Simulation summary

* gaseous Co(vtms)(CO)2(NO), name: dicarbonyl(nitrosyl)(vinyltrimethylsilane)cobalt: ωB97M-V//ωB97X-D3(BJ) (remark: not checked against measurements; the double hybrid and the other functionals disagree; spin-contaminated) vertical electron affinity 0.44 eV